Computed values

## t-Hf$_{0.5}$Zr$_{0.5}$O$_{2}$ (100) slab in vacuum (P42/nmc, 7 cation layers), 3.6 x 3.6 x 5.2 Å reference cell for hkl, interleaved Hf and Zr planes, uncovered surfaces
r2SCAN+rVV10 results
remark: this method missed its lab check; it may have no barrier to the lower form; only metastable
bulk-referenced out-of-plane strain between cation planes 1 and 2 (labeled from the surface, two-face average): -15.5 %
bulk-referenced out-of-plane strain between cation planes 2 and 3 (labeled from the surface, two-face average): 8.7 %
bulk-referenced out-of-plane strain between cation planes 3 and 4 (labeled from the surface, two-face average): -0.7 %